Calculated properties

Formula & System & Method & Result \\
\hline
gas-phase silylation reaction NiCl₂ + SiH₂Cl₂ → Ni(SiHCl₂)Cl + HCl & - & ωB97X-D3(BJ) & d(Ni-Cl) for the reacting bond of reactant 1 2.07 Å; Mayer's bond order for the reacting nickel-chlorine bond in the first-listed reactant 1.15; Hirshfeld charge q_Ni in reactant 1 0.41 e; separation between the H and Si atoms of the second reactant's reacting bond 1.47 Å; MBO of the reacting H–Si bond in reactant 2 0.94 \\
the transition state of the gas-phase silylation Ni(tmeda)Cl2 + SiHCl3 → Ni(SiCl3)(tmeda)Cl + HCl & triplet path; tmeda: tetramethylethylenediamine & ωB97X-V & length of the breaking Ni–Cl bond 2.65 Å; Mayer bond order (MBO) of the Ni–Cl bond being broken 0.37; length of the breaking H–Si bond 2.01 Å; Mayer bond order (MBO) of the H–Si bond being broken 0.20; bond-forming Ni···Si distance 2.53 Å; Mayer bond order of the developing nickel–silicon bond 0.66 \\